1. SnPbSSe [#8], (010) surface plane, 4.2 Å film: LDA electron affinity 4.07 eV
2. Mg2GeSiN4 [#31], (110) surface plane, 8.4 Å film: r2SCAN electron affinity 2.45 eV
3. InAl3P3Sb [R3m], (11-20) surface, 8.1 Å film: PBEsol electron affinity 4.26 eV
4. HgS [P42/mnm], (101) surface, 14.4 Å film: r2SCAN-L electron affinity 3.74 eV